Computed values

rhombohedral In7P6Sb (R3m, rhombohedral)
functional: PET-OMAD-S (machine-learned potential)
remark: without LO-TO splitting
highest zone-center phonon frequency: 324 cm⁻¹

trigonal CsSnSb (P3m1, trigonal)
functional: DFT-PBEsol
hole mass (harmonic mean over directions): 0.173 m_e
shear modulus (Hill average): 12.31 GPa
Young's modulus (Hill average): 31.39 GPa
elastic constant C11: 45.76 GPa
elastic constant C12: 14.39 GPa

GaAlN2 (R3m)
functional: DFT-PBEsol
bulk modulus: 195 GPa

orthorhombic Cs3Au2I (Immm, orthorhombic)
functional: vdW-DF3-opt1
lowest optical phonon at the zone centre (negative if imaginary): 23.04 cm⁻¹

cubic Be4IrAl (F-43m, cubic)
functional: PET-OMAD-S (machine-learned potential)
volume: 9.4 Å³ per atom

orthorhombic Ru2CoAl3 (Cmmm, orthorhombic)
functional: DFT-r2SCAN
formation energy: -0.66 eV per atom

hexagonal tungsten mononitride (P-6m2, hexagonal), shear strain of +0.75% between the [0001] and [1-100] directions
functional: DFT-PBEsol
density of states within about 0.2 eV of the Fermi level: 0.492 states/eV per atom
mean Fermi velocity: 7.340 10⁵ m/s
energy relative to the unstrained cell: 0.215 meV/atom
shear stress: 0.920 GPa

tetragonal NbVW (I4mm, tetragonal), at the lattice parameters of VCrW
functional: r2SCAN+rVV10
calculated band gap: 0.00 eV

tetragonal Hg3ZnTe4 (I-42m, tetragonal)
functional: Stillinger-Weber (force field)
bulk modulus: 45 GPa

tetragonal Au2CdGeTe4 (I-42m, tetragonal), at the lattice parameters of Au2CdSiTe4
functional: DFT-PBEsol
density of states within about 0.2 eV of the Fermi level: 0.132 states/eV per atom

tetragonal TiRhCu2Al8 (P422, tetragonal)
functional: PET-OMat-S (machine-learned potential)
volume: 15.9 Å³ per atom

monoclinic Ti2TaMoNb2C6 (C2, monoclinic), (001) in-plane biaxial strain of -0.5%
functional: DFT-r2SCAN
remark: without LO-TO splitting
highest zone-center phonon frequency: 721 cm⁻¹